At the HSE06 level, a phosphorus interstitial (P<sub>i</sub>) in c-boron monoarsenide (q = +1) (remark: from a small supercell, whose images affect the defect strongly) shows an on-site IFC of P (softest axis) of 12.0 eV/Å², an on-site IFC of P (intermediate axis) of 20.6 eV/Å² and a largest eigenvalue of the on-site force-constant matrix of P of 29.2 eV/Å².